* methylated amorphous SiO2 (a model of SiOCH), with 2.8 Si-CH3 and 1.4 OH per nm², tricarbonyl(trimethylenemethane)ruthenium adsorbed, 1.45 nm² cell, gas at 10 Pa: transition-state theory on rev-vdW-DF2//r2SCAN+rVV10 (remark: not checked against measurements; one patch of a glass that a learned potential made; the slab may have a lower form) log10 θ$_{mol}$,eq (fractional, non-reactive) at 250 °C -9.1
* TiN(100) (clean surface), bis(ethylcyclopentadienyl)ruthenium adsorbed on a full inhibitor layer of butanethiol (bound by BuSH → C4H9S* + ½ H2; 5.6 per nm²), 1.78 nm² periodic slab, gas held at 10 Pa: transition-state theory on r2SCAN+rVV10 (remark: not checked against measurements; its electronic state is in doubt; the reference layer relaxed to a lower form; with estimated vibrations) log10 θ$_{mol}$,eq (fractional, non-reactive) at 250 °C -10.5
* a-Si$_3$N$_4$ slab terminated by NH$_2$ (4.3 nm⁻²) and NH (4.3 nm⁻²), bis(tert-butylimido)bis(dimethylamido)molybdenum adsorbed, 2.33 nm² periodic slab, gas held at 10 Pa: transition-state theory on r2SCAN+rVV10 (remark: not checked against measurements; one patch of a glass that a learned potential made; the slab has a lower form) log10 θ$_{mol}$,eq (fractional, non-reactive) at 250 °C -5.2
* clean W(110), H2 adsorbed on a full inhibitor layer of butanethiol (bound by BuSH → C4H9* + S* + ½ H2; 2.7 per nm²), 1.48 nm² periodic slab, gas held at 10 Pa: transition-state theory on optB88-vdW//r2SCAN+rVV10 (remark: r2SCAN+rVV10 missed its lab check on layers' densities and losses) log10 θ$_{mol}$,eq (fractional, non-reactive) at 250 °C -6.7
* amorphous Al2O3 with 7.2 OH per nm², SiH2Cl2 adsorbed, 1.11 nm² cell, gas at 10 Pa: transition-state theory on r2SCAN+rVV10 (remark: not checked against measurements; includes a surface proton's move; one patch of a glass that a learned potential made; the slab has a lower form) log10 θ$_{mol}$,eq (fractional, non-reactive) at 250 °C -3.8
* hydroxylated m-ZrO$_2$($\bar{1}$11) with 4.5 × 10¹⁴ bridging OH/cm², MoCl5 adsorbed on a full inhibitor layer of bis(dimethylamino)dimethylsilane (bound by SiMe2(NMe2)2 + H* → SiC4H12N* + C2H7N; 2.3 per nm²), less one molecule per cell,, 1.33 nm² periodic slab, gas held at 10 Pa: transition-state theory on HSE06-D3(BJ)//r2SCAN+rVV10 (remark: not checked against measurements; with estimated vibrations) log10 θ$_{mol}$,eq (fractional, non-reactive) at 400 °C 0.0
* amorphous HfO2 with 6.7 OH per nm², tetrakis(tert-butoxo)hafnium adsorbed on a full inhibitor layer of acetylacetone (enol) (bound by Hacac + OH* → C5H7O2* + H2O; 3.3 per nm²), less one molecule per cell,, 1.19 nm² cell, gas at 10 Pa: transition-state theory on optB88-vdW//r2SCAN+rVV10 (remark: not checked against measurements; crowded by its periodic images; one patch of a glass that a learned potential made; with estimated vibrations) log10 θ$_{mol}$,eq (fractional, non-reactive) at 250 °C -5.4
* a-Ta$_2$O$_5$ with an OH site density of 4.7 sites/nm², MoO2Cl2 adsorbed on a full inhibitor layer of bis(dimethylamino)dimethylsilane (bound by SiMe2(NMe2)2 + H* → SiC4H12N* + C2H7N; 3.1 per nm²), 1.27 nm² periodic slab, gas held at 10 Pa: transition-state theory on HSE06-D3(BJ)//r2SCAN+rVV10 (remark: not checked against measurements; one patch of a glass that a learned potential made; the slab has a lower form; with estimated vibrations) log10 θ$_{mol}$,eq (fractional, non-reactive) at 400 °C -7.2
* bare Ru(0001), pentakis(dimethylamido)tantalum adsorbed on a full inhibitor layer of acetylacetone (enol) (bound by Hacac → C5H7O2* + ½ H2; 2.5 per nm²), 1.57 nm² cell, gas at 10 Pa: transition-state theory on optB88-vdW//r2SCAN+rVV10 (remark: not checked against measurements; with estimated vibrations) log10 θ$_{mol}$,eq (fractional, non-reactive) at 250 °C -4.1
* clean Cu(111), (cyclopentadienyl)tris(dimethylamido)hafnium adsorbed on a full inhibitor layer of 3-hexyne (bound by hexyne → C6H9* + ½ H2; 2.7 per nm²), less one molecule per cell,, 1.48 nm² periodic slab, gas held at 10 Pa: transition-state theory on optB88-vdW//r2SCAN+rVV10 (remark: not checked against measurements; with estimated vibrations) log10 θ$_{mol}$,eq (fractional, non-reactive) at 250 °C -4.7
* bare Mo(110), tetrakis(dimethylamido)hafnium adsorbed on a full inhibitor layer of trimethoxy(propyl)silane (bound by Si(nPr)(OMe)3 → SiC5H13O2* + CH2O* + ½ H2; 2.0 per nm²), 1.54 nm² cell, gas at 10 Pa: transition-state theory on r2SCAN+rVV10 (remark: not checked against measurements; with estimated vibrations) log10 θ$_{mol}$,eq (fractional, non-reactive) at 250 °C -8.5